First-principles data

## Rb3O4F [I4/mmm, #139], (100)-oriented surface, d_slab = 8.1 Å
DFT-LDA results
density of states within about 0.2 eV of the Fermi level: 1.513 states/eV per atom

## fcc Ir [Fm-3m], Ge substituting for Ir, 1 in 27
DFT (PBEsol) results
substitution energy: 0.5 eV